First-principles data

According to DFT (r2SCAN), InAu₂Ba₈ (C2/m) has a density of 5.38 g/cm³. According to DFT (r2SCAN), Rh2FeIn (Fm-3m) has a density of 10.5 g/cm³. According to DFT (r2SCAN), Al₄Pt₄Ba₃ (Cmcm) has a density of 8.21 g/cm³. According to DFT (r2SCAN), CaSrBa₄ (P2/m) has a density of 3.16 g/cm³. According to DFT (r2SCAN), Ga₅In₆ (C2/m) has a density of 6.75 g/cm³. According to r2SCAN+rVV10, CuRhMg₂Ba₄ (P6̄m2) has a density of 3.97 g/cm³. According to DFT (r2SCAN), Sn₃GaMg₄Ba₂ (P4̄m2) has a density of 4.65 g/cm³. According to DFT (r2SCAN), SrNpP₂O₈ (Cmce) has a density of 5.45 g/cm³. According to DFT (r2SCAN), Ga₂InMg₅ (Imm2) has a density of 3.80 g/cm³. At the DFT (r2SCAN) level, GaAsO₃ (Cm) (remark: elastically unstable) shows a density of 5.13 g/cm³. At the r2SCAN+rVV10 level, bismuth telluride (Pnma) (remark: elastically unstable) shows a density of 7.58 g/cm³. Experimentally, Bi2Te3 (tetradymite, R-3m) has a density of 7.73 g/cm³. At the r2SCAN+rVV10 level, (NH₄)₂Cu(PO₃F)₂·2H₂O (C2/m) shows a density of 2.39 g/cm³. According to DFT (r2SCAN), beta-protactinium trihydride (Pm3̄n) has a density of 10.3 g/cm³. In experiments on PaH3 (α, Pm-3n), the density is 10.87 g/cm³. At the DFT (r2SCAN) level, CrRu3P2 (Pmc21) shows a density of 8.76 g/cm³. According to DFT (r2SCAN), Sn₃InPt₄La₂ (P4̄m2) has a density of 11.2 g/cm³. According to DFT (r2SCAN), Sc3Co8Al (R3m) has a density of 6.56 g/cm³. At the r2SCAN+rVV10 level, InGaCl4 (Pnma) shows a density of 3.18 g/cm³. According to DFT (r2SCAN), Ag₂Sr₈Si (Cm) has a density of 3.40 g/cm³. At the DFT (r2SCAN) level, Mg3ZrPd4 (P4/mmm) (remark: elastically unstable) shows a density of 7.47 g/cm³. According to r2SCAN+rVV10, InYS₃ (Ama2) (remark: elastically unstable) has a density of 3.67 g/cm³. At the DFT (r2SCAN) level, GdCd₄O₁₀B₃ (Cm) shows a density of 6.13 g/cm³. At the DFT (r2SCAN) level, Zn₈IrRh₂ (Immm) shows a density of 9.93 g/cm³. At the DFT (r2SCAN) level, Mn2Fe3Al4 (P-3m1) shows a density of 5.44 g/cm³. At the r2SCAN+rVV10 level, C₁₀H₈CaO₁₁Zn (P2/c) shows a density of 2.28 g/cm³. According to DFT (r2SCAN), Al₄Rh₃Mn (Pmmm) has a density of 7.33 g/cm³. At the r2SCAN+U level, Fe₂Na₄K₂O₅ (P4₂/mnm) shows a density of 2.86 g/cm³. At the DFT (r2SCAN) level, IrYLa₂ (Pnma) shows a density of 7.63 g/cm³. According to DFT (r2SCAN), Ag₂MgBa₆ (Immm) has a density of 4.26 g/cm³. According to DFT (r2SCAN), Cr₂MnAg₂Se₆ (C2/m) has a density of 5.95 g/cm³. At the DFT (r2SCAN) level, Mg2AgGa5 (I4/mmm) (remark: elastically unstable) shows a density of 5.69 g/cm³. At the DFT (r2SCAN) level, Y₃C₅ (P4/mmm) shows a density of 4.53 g/cm³. According to DFT (r2SCAN), AlMn₂Hf₂ (P4/mbm) has a density of 9.42 g/cm³.